Computed values

- Pd3In (Pm-3m), +1.5% biaxial strain in the (111) plane, other dimensions held: GGA-PBEsol calculated band gap Eg 0.00 eV
- monoclinic SiSH₂ (Cm, no. 8): rVV10 density ρ 1.452 g/cm³, average nearest-neighbor distance 1.547 Å, unit cell dimension a 5.802 Å, lattice constant b 3.349 Å, ∠(a, c) of the conventional cell 106.9 degrees, mean distance between the silicon site and the 3 closest atoms 2.344 Å
- Rb2CaMgSb2 (P-4m2): AM05+SOC volume 37.0 Å³/atom
- orthorhombic TaZr₂TiN₄ (Cmmm, no. 65): PBEsol+DMFT largest paramagnetic-state d-shell local moment at long times 0.156 μ_B, max. d-shell μ_inst 1.451 μ_B, quasiparticle mass renormalization 1.105